Calculated properties

## Ba3CoMn2O9 in C2/m, no. 12
r2SCAN+U results
O 2p orbital occupancy per atom: 5.1
centre of gravity of the occupied O 2p states with respect to the top of the valence band: -2.32 eV

## La2Fe2Ga2C in C2/m, no. 12
r²SCAN results
Ga 4s orbital occupancy per atom: 1.2
E_F-referenced center of mass of the occupied Ga 4s partial DOS: -6.27 eV
Ga 4p orbital occupancy per atom: 2.4
E_F-referenced center of mass of the occupied Ga 4p partial DOS: -1.84 eV
C 2p orbital occupancy per atom: 3.2
E_F-referenced center of mass of the occupied C 2p partial DOS: -3.14 eV

## Sr2Pd4GaAs3 in P-4m2
r²SCAN results
Pd 4d orbital occupancy per atom: 9.3
E_F-referenced center of mass of the occupied Pd 4d partial DOS: -3.37 eV
Ga 4s orbital occupancy per atom: 1.4
E_F-referenced center of mass of the occupied Ga 4s partial DOS: -6.33 eV
Ga 4p orbital occupancy per atom: 2.1
E_F-referenced center of mass of the occupied Ga 4p partial DOS: -2.99 eV

## Ca2Au2Al in C2/m, no. 12
r²SCAN results
Au 5d orbital occupancy per atom: 9.7
E_F-referenced center of mass of the occupied Au 5d partial DOS: -5.05 eV
Al 3p orbital occupancy per atom: 2.7
E_F-referenced center of mass of the occupied Al 3p partial DOS: -2.86 eV

## VO(H2PO4)2 in P4/ncc, no. 130
r2SCAN+U results
V 3d orbital occupancy per atom: 3.0
centre of gravity of the occupied V 3d states with respect to the top of the valence band: -3.03 eV
H 1s orbital occupancy per atom: 0.3
centre of gravity of the occupied H 1s states with respect to the top of the valence band: -9.11 eV
P 3p orbital occupancy per atom: 1.1
centre of gravity of the occupied P 3p states with respect to the top of the valence band: -7.06 eV

## Ho4Co3Ga16 in P4/mmm, no. 123
r²SCAN results
Ho 5d orbital occupancy per atom: 2.5
E_F-referenced center of mass of the occupied Ho 5d partial DOS: -2.98 eV
Co 3d orbital occupancy per atom: 8.0
E_F-referenced center of mass of the occupied Co 3d partial DOS: -1.72 eV
Ga 4s orbital occupancy per atom: 1.0
E_F-referenced center of mass of the occupied Ga 4s partial DOS: -6.61 eV

## CuZn2Ga6 in R3, no. 146
r²SCAN results
Ga 4p orbital occupancy per atom: 2.1
E_F-referenced center of mass of the occupied Ga 4p partial DOS: -3.76 eV

## La6TcI10 in P-1, no. 2
r2SCAN+rVV10 results
I 5p orbital occupancy per atom: 5.3
centre of gravity of the occupied I 5p states with respect to the top of the valence band: -3.77 eV

## Sc3CuSe in Cmcm
r²SCAN results
Sc 3d orbital occupancy per atom: 1.9
E_F-referenced center of mass of the occupied Sc 3d partial DOS: -1.67 eV
Cu 3d orbital occupancy per atom: 9.6
E_F-referenced center of mass of the occupied Cu 3d partial DOS: -3.37 eV
Se 4p orbital occupancy per atom: 4.7
E_F-referenced center of mass of the occupied Se 4p partial DOS: -4.90 eV

## Na2Sr3Br8 in C2/m
r2SCAN+rVV10 results
Br 4p orbital occupancy per atom: 5.8
centre of gravity of the occupied Br 4p states with respect to the top of the valence band: -0.96 eV

## Sr3WO6 in C2/m, no. 12
r²SCAN results
W 5d orbital occupancy per atom: 3.0
centre of gravity of the occupied W 5d states with respect to the top of the valence band: -3.88 eV
O 2p orbital occupancy per atom: 5.1
centre of gravity of the occupied O 2p states with respect to the top of the valence band: -1.79 eV

## TaRh5Ga4 in P4/mmm
r²SCAN results
Ta 5d orbital occupancy per atom: 3.8
E_F-referenced center of mass of the occupied Ta 5d partial DOS: -2.62 eV
Rh 4d orbital occupancy per atom: 8.4
E_F-referenced center of mass of the occupied Rh 4d partial DOS: -3.20 eV
Ga 4s orbital occupancy per atom: 1.0
E_F-referenced center of mass of the occupied Ga 4s partial DOS: -8.25 eV

## CaAu4Bi in F-43m
r²SCAN results
Au 5d orbital occupancy per atom: 9.8
E_F-referenced center of mass of the occupied Au 5d partial DOS: -4.35 eV
Bi 6s orbital occupancy per atom: 1.9
E_F-referenced center of mass of the occupied Bi 6s partial DOS: -10.85 eV
Bi 6p orbital occupancy per atom: 3.8
E_F-referenced center of mass of the occupied Bi 6p partial DOS: -2.68 eV

## Sr2TiPt4Ga3 in P-4m2
r²SCAN results
Ti 3d orbital occupancy per atom: 2.8
E_F-referenced center of mass of the occupied Ti 3d partial DOS: -2.20 eV
Pt 5d orbital occupancy per atom: 9.0
E_F-referenced center of mass of the occupied Pt 5d partial DOS: -3.78 eV
Ga 4s orbital occupancy per atom: 1.4
E_F-referenced center of mass of the occupied Ga 4s partial DOS: -6.82 eV

## ZnSc2VO6 in P1, no. 1
r2SCAN+U results
O 2p orbital occupancy per atom: 5.0
centre of gravity of the occupied O 2p states with respect to the top of the valence band: -3.58 eV

## YAgInSn in Pmmm, no. 47
r²SCAN results
Y 4d orbital occupancy per atom: 2.4
E_F-referenced center of mass of the occupied Y 4d partial DOS: -2.31 eV
Ag 4d orbital occupancy per atom: 9.8
E_F-referenced center of mass of the occupied Ag 4d partial DOS: -4.98 eV
In 5s orbital occupancy per atom: 1.2
E_F-referenced center of mass of the occupied In 5s partial DOS: -5.62 eV

## Sr3In4Ga2 in C2/m, no. 12
r²SCAN results
In 5s orbital occupancy per atom: 1.2
E_F-referenced center of mass of the occupied In 5s partial DOS: -5.83 eV
In 5p orbital occupancy per atom: 2.5
E_F-referenced center of mass of the occupied In 5p partial DOS: -2.27 eV
Ga 4s orbital occupancy per atom: 1.2
E_F-referenced center of mass of the occupied Ga 4s partial DOS: -6.45 eV

## CsW(PO4)2 in C2/m, no. 12
r2SCAN+U results
O 2p orbital occupancy per atom: 5.0
centre of gravity of the occupied O 2p states with respect to the top of the valence band: -4.19 eV

## Ba2AlSbSe5 in Cmc21
r2SCAN+rVV10 results
Ba 5p orbital occupancy per atom: 6.0
centre of gravity of the occupied Ba 5p states with respect to the top of the valence band: -12.58 eV
Al 3p orbital occupancy per atom: 1.7
Sb 5s orbital occupancy per atom: 1.9
centre of gravity of the occupied Sb 5s states with respect to the top of the valence band: -7.98 eV
Sb 5p orbital occupancy per atom: 2.4

## Li4Mg2HgTl in P-4m2, no. 115
r²SCAN results
Hg 5d orbital occupancy per atom: 9.9
E_F-referenced center of mass of the occupied Hg 5d partial DOS: -7.64 eV
Tl 6s orbital occupancy per atom: 1.7
E_F-referenced center of mass of the occupied Tl 6s partial DOS: -6.75 eV
Tl 6p orbital occupancy per atom: 3.6
E_F-referenced center of mass of the occupied Tl 6p partial DOS: -1.74 eV

## LaRh2Sn in R-3m
r²SCAN results
La 5d orbital occupancy per atom: 2.0
E_F-referenced center of mass of the occupied La 5d partial DOS: -2.50 eV
La 4f orbital occupancy per atom: 0.2
E_F-referenced center of mass of the occupied La 4f partial DOS: -1.81 eV
Rh 4d orbital occupancy per atom: 8.5
E_F-referenced center of mass of the occupied Rh 4d partial DOS: -2.22 eV

## ScGaAl in P-6m2, no. 187
r²SCAN results
Sc 3d orbital occupancy per atom: 2.0
E_F-referenced center of mass of the occupied Sc 3d partial DOS: -1.87 eV
Ga 4s orbital occupancy per atom: 1.0
E_F-referenced center of mass of the occupied Ga 4s partial DOS: -7.41 eV
Ga 4p orbital occupancy per atom: 2.4
E_F-referenced center of mass of the occupied Ga 4p partial DOS: -3.36 eV

## CaNbRh2 in P4/mmm
r²SCAN results
Nb 4d orbital occupancy per atom: 4.0
E_F-referenced center of mass of the occupied Nb 4d partial DOS: -3.43 eV
Rh 4d orbital occupancy per atom: 8.4
E_F-referenced center of mass of the occupied Rh 4d partial DOS: -2.86 eV

## Ti2Nb5Rh in Pbam, no. 55
r²SCAN results
Ti 3d orbital occupancy per atom: 2.8
E_F-referenced center of mass of the occupied Ti 3d partial DOS: -1.47 eV
Nb 4d orbital occupancy per atom: 4.3
E_F-referenced center of mass of the occupied Nb 4d partial DOS: -1.81 eV
Rh 4d orbital occupancy per atom: 8.2
E_F-referenced center of mass of the occupied Rh 4d partial DOS: -3.12 eV